Formula & Space group & System & Method & Remark & Formation energy [eV per atom] \\
\hline
Mn4FePtCo4 & P4mm & - & r2SCAN & - & -0.13 \\
Al$_2$MnBa$_2$O$_6$ & R$\bar{3}$m & - & OFR2 & doubtful: it includes the strain energy of another functional's geometry & -2.46 \\
Ga$_4$CuIrBa$_2$ & Amm2 & - & PBEsol & - & -0.42 \\
Sn$_2$Pd$_7$CuAu$_2$ & Cm & - & r2SCAN & - & -0.32 \\
Sn$_2$GeSi & R3m & - & r2SCAN & - & 0.13 \\
A15 SnTa$_3$ & - & - & vdW-DF3-opt1 & doubtful: it includes the strain energy of another functional's geometry & -0.03 \\
Au$_4$Nb & I4/mmm & - & SevenNet-l3i5 (machine-learned potential) & - & -0.07 \\
Al$_2$Pt$_2$LaAg & P$\bar{3}$m1 & - & PET-MAD-S 1.6 (machine-learned potential) & - & -0.96 \\
AgCsBr$_2$ & P4/nmm & - & HSE06 & - & -1.28 \\
CoIrMnGe & F$\bar{4}$3m & - & LDA & - & -0.11 \\
Zn$_2$Au$_3$AgMg$_2$Ca$_2$ & C2 & - & MACE-MPA-0 (machine-learned potential) & - & -0.48 \\
HgMg$_3$TeSe$_3$ & Imm2 & - & WC & doubtful: it includes the strain energy of another functional's geometry & -0.88 \\
ScGe$_3$O$_6$H$_3$ & R3m & - & r2SCAN & - & -1.46 \\
Cu$_4$Y$_2$Sb$_5$ & I4/mmm & - & r2SCAN+rVV10 & - & -0.48 \\
Tl2SeCl4Br2 & I4/mmm & - & r2SCAN & - & -0.77 \\
Ru$_4$VSc$_3$ & R$\bar{3}$m & - & SevenNet-0 (machine-learned potential) & - & -0.52 \\
ZrTi2SnTe8 & P2 & - & LDA & doubtful: it includes the strain energy of another functional's geometry & -0.55 \\
LiNCO & Cmcm & - & rev-vdW-DF2 & - & -1.07 \\
Fe$_3$Sr$_2$O$_5$ & Cmmm & magnetic ordering: ferromagnetic & SOGGA11 & doubtful: it includes the strain energy of another functional's geometry & -1.33 \\
SnPb$_4$S$_5$ & R$\bar{3}$m & - & PBEsol & - & -0.53 \\
CoAl2SO8 & Cmmm & - & HSE06 & - & -1.78 \\
C$_{22}$H$_{32}$Se$_4$ & P$\bar{1}$ & - & r2SCAN+D3(BJ)-ATM & - & -0.08 \\
CaMn2O3 & Cmmm & - & PBEsol & - & -1.87 \\
ZnTi$_2$N & Cmcm & - & BEEF-vdW & doubtful: it includes the strain energy of another functional's geometry & -1.01 \\